First-principles data

At the PET-OMat-S (machine-learned potential) level, CuAg$_4$In$_3$ [P$\bar{6}$m2] shows a formation energy of 0.1 eV per atom.
According to PBEsol, Cs$_4$TlI$_4$Cl [I4] has a formation energy of -1.6 eV per atom.
According to LDA, WRuNi2 [P4/mmm] has a formation energy of -0.1 eV per atom.
At the PET-OMat-S (machine-learned potential) level, Sc5Ni3 [P4/mmm] shows a formation energy of -0.4 eV per atom.